First-principles data

| compound | system | theory | remark | quadrupole coupling C_Q of ⁶⁷Zn [MHz] | field-gradient asymmetry η |
|---|---|---|---|---|---|
| InGaZnO4 (amorphous) | Zn atom (bonded to 4 O; 3.46 Å from the defect) at interstitial H (charge +1; as a hydroxyl; nearest metals Zn at 2.4 Å, In at 2.7 Å, In at 2.9 Å, Zn at 2.9 Å and In at 2.9 Å) | r2SCAN meta-GGA | such values missed their lab check; a learned potential made the glass; includes a lasting rearrangement of the glass | 18.6 | 0.74 |